First-principles data

* La3Mg4 [I4/mmm, #139]: MACE-MPA-0 (machine-learned potential) elastic constant C44 25.64 GPa, Poisson's ratio (Hill average) 0.273, longitudinal speed of sound in a polycrystal 3.515 km/s, transverse speed of sound in a polycrystal 1.964 km/s, elastic Debye temperature 210.0 K
* TaS2 [R-3m, #166], substitutional Mn on the Ta site (Mn(Ta)), 1 in every 8 substituted: PBEsol (remark: doubtful) net spin moment of the cell 4.059 μB
* Pd4As [P-421c, #114], (001) facet, thickness t = 5.7 Å: HSE06 (remark: doubtful: it includes the strain energy of another functional's geometry) surface energy 1.42 J/m2
* Sn4ZrS7Se3 [P3m1, #156], neutral Se antisite on the Sn site (Se(Sn)) (site 1 of 4), 45-atom cell, μi = μi(pure element): rVV10 formation energy 2.07 eV
* CuPdPtHf [I-4m2, #119], (100) facet, thickness t = 5.9 Å: PET-MAD-S 1.6 (machine-learned potential) surface energy 2.19 J/m2
* Zn6SeTe5 [Pmm2, #25], substitutional Al on the Zn site (Al(Zn)) (site 1 of 4), 1 in every 12 substituted: PBEsol calculated widest gap near the Fermi level 0.843 eV, calculated gap between filled and empty levels 0.000 eV
* AuV8 [I4/mmm, #139]: PBEsol density of states within about 0.2 eV of the Fermi level 0.988 states/eV per atom, shear modulus (Hill average) 70.09 GPa, Young's modulus (Hill average) 188.5 GPa, elastic constant C11 298.6 GPa, elastic constant C12 158.9 GPa, elastic constant C13 151.6 GPa
* In2CuAgSe2Te2 [C2, #5]: LDA (remark: doubtful: the k-points may have missed a band edge, or a crossing of bands) calculated gap between filled and empty levels 0.024 eV
* Hf6NO [R-3, #148], (11-20) facet, thickness t = 11.0 Å: PBEsol surface energy 2.64 J/m2
* ZnInNO [Pca21], (100) surface, 11.7 Å film: SOGGA ionization potential 5.30 eV
* Ti2HfCr3N6 [P3m1, #156], neutral missing Ti atom (v(Ti)) (site 2 of 2), supercell of 48 atoms: HSE06 density of states within about 0.4 eV of the Fermi level 0.151 states/eV per atom, spin polarisation near the Fermi level -37.08 %, net spin moment of the cell 31.18 μB, largest spin moment on one atom 2.577 μB
* Sc25Cd2N27 [R-3m], far pair: BEEF-vdW (remark: doubtful: it includes the strain energy of another functional's geometry) interaction energy of the pair (negative for attraction) -0.003 eV